Simulation summary

## hydroxylated anatase TiO2(001), with 4.7 terminal OH per nm², Al atom (in AlCl2; bonded to 2 Cl, and to 2 O of the surface) of the adsorbed product of the step O-H* + AlCl3 → O-AlCl2* + HCl, coverage 0.78 per nm²
HSE06 ΔSCF on r2SCAN+rVV10 geometries results
remark: not checked against measurements; the real surface's full reconstruction is left out; the product may have lower forms
core-level Al 2p3/2 binding-energy shift (relative to Al bonded to 3 Cl in gaseous AlCl3): -2.74 eV

## clean amorphous Al2O3, surface Al atom (bonded to 3 O, and to S of the adsorbate; level with the adsorbate-free surface's top heavy atom) beside reacted EtSH (split into C2H5S (on Al) and H (on O)), coverage 0.90 per nm²
HSE06 ΔSCF on r2SCAN+rVV10 geometries results
remark: its lab check passed, but had no case like this; one small patch, and a learned potential made the glass; other products may be lower
core-level Al 2p3/2 binding-energy shift (relative to the substrate's own line): -0.67 eV